Calculated properties

zincblende CSi, Ir atom occupying a Si lattice site (Ir(Si))
functional: DD-RSH-CAM
remark: spin-orbit coupling matters here, and is left out; less sure for a partly filled d or f shell
E(+1/0) - E_VBM: 2.01 eV
E_CBM - E(+1/0): 0.43 eV